Q: What does DFT (PBE) give for the (010) surface plane of Ca2SnO4 [Pbam] (d_slab = 9.7 Å)?
A: The calculated band gap Eg is 2.73 eV.
In experiments on bulk Ca2SnO4 (Pbam), the band gap is 5.05 eV.

Q: What does hybrid DFT (HSE06) give for Bi4Sb4Te11Se [Pm]?
A: The calculated band gap Eg is 0.37 eV.

Task: estimate the r2SCAN+D3(BJ) result for a sheet of HfSnS2Se2 [P2/m] (2 layers).
Answer: calculated band gap Eg 0.17 eV

Q: What does DFT (r2SCAN) give for In3P2Sb [Imm2]?
A: The calculated band gap Eg is 0.32 eV.

Q: What does DFT (PBEsol) give for the (010) surface plane of ScCu3In2O6 [C2/m] (d_slab = 9.8 Å)?
A: The calculated band gap Eg is 0.70 eV.

Q: What does PBE+D4 give for ordered As2S1.5Se1.5 [Cm]?
A: The calculated band gap Eg is 0.75 eV.
Experimentally, As2S1.5Se1.5 (amorphous) has an optical gap of 2.0 eV.

Q: What does PW91 give for the (0001) surface of InGaO3 [R-3] (18.8 Å film)?
A: The calculated band gap Eg is 1.77 eV.
Experimentally, bulk InGaO3 (β-Ga2O3 type, C2/m) has a band gap of 3.3 eV (approximate).

Q: What does DFT (LDA) give for a sheet of HfZrS3Se [Cm] (1 layer)?
A: The calculated band gap Eg is 0.70 eV.